Calculated properties

hybrid DFT (HSE06) predicts that the Sr_Ce defect in ceria (CeO2) [Fm-3m] has a dNN(Sr–O) at q = +2 of 2.44 angstrom, an off-center displacement of Sr (charge state +2) of 0.00 angstrom, a dNN(Sr–O) at q = 0 of 2.45 angstrom, an off-center displacement of Sr (charge state 0) of 0.06 angstrom, a dNN(Sr–O) at q = -2 of 2.51 angstrom and an off-center displacement of Sr (charge state -2) of 0.00 angstrom. hybrid DFT (HSE06) predicts that Sr on In's site in bixbyite In2O3 [Ia-3] (on the 8a site with 6 O neighbours at a mean 2.18 Å) has a dNN(Sr–O) at q = +1 of 2.39 angstrom, an off-center displacement of Sr (charge state +1) of 0.02 angstrom, a dNN(Sr–O) at q = -1 of 2.41 angstrom and an off-center displacement of Sr (charge state -1) of 0.00 angstrom.